Computed values

CdMn3I8 in R-3m / r2SCAN+U+rVV10 / ηQ(Cd) 0.00 / ηQ(Mn) 0.06